DFT results

Task: estimate the HSE06 result for RbCdCl3 (space group P63/mmc) (biaxially strained by +1.5% in the (10-10) plane) (remark: without LO-TO splitting).
Answer: highest optical phonon frequency at Γ 249 cm^-1

Q: What does r²SCAN give for NaRhTe2 (space group P-3m1)?
A: The directional harmonic mean hole mass ⟨1/mh*⟩⁻¹ is 0.597 m_e.

Task: estimate the LDA (VWN) result for TaAgGe2 (space group P4/nmm).
Answer: computed VBM–CBM gap 0.00 eV

Q: What does r²SCAN+rVV10 give for HgPO2I (space group P21/m) (remark: doubtful)?
A: The directional harmonic mean hole mass ⟨1/mh*⟩⁻¹ is 1.177 m_e.

Task: estimate the LDA result for Y2AgSi (space group Amm2).
Answer: heat of formation -0.60 eV per atom

Q: What does r²SCAN+rVV10 give for Sn2TiSe6 (space group C2/m) (remark: without LO-TO splitting)?
A: The highest optical phonon frequency at Γ is 270 cm^-1.

Task: estimate the LAK result for Zr2TiN (space group Immm) (remark: doubtful: it includes the strain energy of another functional's geometry).
Answer: heat of formation -0.98 eV per atom

Task: estimate the r²SCAN result for VMo2W3 (space group P4/mmm) (remark: without LO-TO splitting).
Answer: highest optical phonon frequency at Γ 325 cm^-1

Q: What does r²SCAN give for ordered MgS0.5Te0.5 (space group P3m1) (under 1 GPa) (remark: without LO-TO splitting)?
A: The highest optical phonon frequency at Γ is 358 cm^-1.

Q: What does PBEsol give for NbRuCu (space group I4mm)?
A: The elastic constant C13 is 158.6 GPa, the elastic constant C33 is 364.0 GPa, the elastic constant C44 is 79.43 GPa, the Drude plasma energy ħω_p averaged over directions is 3.114 eV, the unscreened plasma energy in the basal plane is 2.998 eV and the intraband plasma frequency ωp (E ∥ c) is 3.332 eV.

Q: What does r²SCAN give for CuAl2Se3Br (space group Cm) (on the lattice of CuAl2Se3I)?
A: The ε(0) is 7.3.

Task: estimate the r²SCAN result for Zn3Si5 (space group R-3m) (keeping the Zn3Ga5 lattice).
Answer: density of states within about 0.2 eV of the Fermi energy 0.403 states/eV per atom

Task: estimate the PBEsol+DMFT result for In2CuGa3O6 (space group C2/m) (biaxially strained by -1.5% in the (001) plane).
Answer: largest local d moment surviving at long times in the paramagnet 0.013 μ_B, largest instantaneous d-electron local moment 0.306 μ_B and m*/m_band 1.001

Q: What does HSE12 give for Zn2ScPd2 (space group C2/m)?
A: The computed VBM–CBM gap is 0.00 eV.

Q: What does PBEsol give for BiGaO3 (space group Cm) (biaxially strained by +1% in the (001) plane)?
A: The volume is 13.0 A^3/atom.

Task: estimate the TM result for Si3N (space group P6322).
Answer: density of states within about 0.2 eV of the Fermi energy 0.429 states/eV per atom